Computed values

According to r2SCAN meta-GGA, K4FeTe3 in C2/m has a computed minimum direct band gap of 1.06 eV.
According to r²SCAN+rVV10, SnSc₂Sb₂S₈ (001) in C2/m, no. 12 has a surface energy of 0.16 J/m^2.
At the r2SCAN meta-GGA level, VSrO₃F in R3, no. 146 shows a volumetric mass density of 3.94 g/cm3, an energy relative to competing phases of 12 meV per atom and an atomisation energy per atom of 5.81 eV atom⁻¹.
According to r²SCAN+rVV10, LaSbTe₃ in Pnma, no. 62 has an average volume per atom of 33.8 Å³/atom.